First-principles data

An atomically thin sheet of Hf2SSe3 was studied in DFT (LDA), where its ionization potential equals 5.94 eV.
Within revPBE, an atomically thin sheet of GeS (in-plane ε_xx = ε_yy = -1.2%) is found to have a calculated E_g of 1.89 eV.
An atomically thin sheet of Ge4S3Se was studied in rev-vdW-DF2, where its calculated direct band gap equals 1.250 eV.
indium gallium arsenide (InGa2As3) (I-4m2) (+1.2% (001) biaxial strain) was studied in PET-OMAD-S (machine-learned potential), where its energy relative to the unstrained structure equals 1.742 meV atom⁻¹ and its mean biaxial stress (tension positive) equals 0.966 GPa.